Simulation summary

r2SCAN+SOC predicts that Ta4Zr3HfN4 (I4mm, no. 107) has a cell volume per atom of 14.4 Å³/atom. r2SCAN+SOC predicts that CaBaF2 (C2/m, no. 12) has a cell volume per atom of 26.3 Å³/atom. HSE06+D3(BJ) predicts that Ge4AsP3Se4 (P1, no. 1) has an enthalpy of mixing ΔH_mix from the C2/m end members GeAsSe and GePSe of 3.423 meV/atom. r²SCAN gives SiSn (Fmmm, no. 69) (+0.8% biaxial strain in the (010) plane) a theoretical electronic band gap of 0.00 eV. WC gives ZnTi (P4/nmm, no. 129) (on the lattice of TiAg) a density of electronic states g(E) within roughly 0.2 eV on either side of the Fermi level of 0.914 states/eV per atom. AM05 predicts that LaYO4 (P1) has a cell volume per atom of 14.0 Å³/atom. rVV10 gives GaInTe2 (P3m1, no. 156) (-1.2% biaxial strain in the (0001) plane) a lowest zone-center optical phonon frequency (negative if imaginary) of 17.68 cm^-1. r²SCAN gives AgCu3Nb6 (Amm2, no. 38) (-0.75% biaxial strain in the (010) plane) a d_max from Ag to its first coordination shell of 3.314 Å and a strain perpendicular to the (010) plane of 0.629 %. rVV10 gives InGaBi2S2 (Cm) (+3.38% shear strain between [001] and [010]) (remark: without LO-TO splitting) a highest Γ-point phonon frequency of 259 cm^-1. PBEsol predicts that AgMgKTe2 (I-4m2, no. 119) (remark: without LO-TO splitting) has a highest Γ-point phonon frequency of 257 cm^-1. HSE06 gives AlMg2NaSe4 (I-42m, no. 121) (on the lattice of NaMg2AlS4) a theoretical Eg (direct) of 4.007 eV. rSCAN gives SnMgTe2 (R-3m, no. 166) (at 1.5 GPa) a density of electronic states g(E) within roughly 0.2 eV on either side of the Fermi level of 0.020 states/eV per atom. r2SCAN+rVV10 gives Pb2SnBr6 (R-3m) a lowest zone-center optical phonon frequency (negative if imaginary) of 15.44 cm^-1. PBEsol gives Ta8CuRuRh2 (I4/mmm) a heat of formation of -0.13 eV per atom. PET-OMAD-S+D3(BJ) (machine-learned potential) predicts that Hg3Se2Te (C222) has a heat of formation of -0.09 eV per atom. HSE06 predicts that BiScAs2O8 (Pnc2, no. 30) has a theoretical electronic band gap of 4.78 eV.